Computed values

| Formula | System | Theory | Remark | ⁶⁷Zn C_Q [MHz] |
|---|---|---|---|---|
| amorphous ternary oxide containing gallium and zinc in a mole ratio of 1 to 5 | Zn atom (bonded to 4 O; 2.48 Å from the defect) at interstitial H (charge +1; as a hydroxyl; nearest metals Zn at 2.4 Å, Zn at 2.4 Å, Zn at 2.5 Å, Zn at 2.5 Å and Zn at 2.7 Å) | HSE06 on r2SCAN geometries | such values missed their lab check; a learned potential made the glass | 20.0 |
| amorphous ternary oxide containing indium and zinc in a mole ratio of 1 to 5 | Zn atom (bonded to 4 O; 3.58 Å from the defect) at an O vacancy holding two H (charge +2; as one H on metal and a hydroxyl; the missing O was bonded to 2 In and 2 Zn; nearest metals Zn at 1.9 Å, Zn at 1.9 Å, In at 2.6 Å, In at 2.9 Å and Zn at 3.3 Å) | HSE06 on r2SCAN geometries | such values missed their lab check; a learned potential made the glass | 30.6 |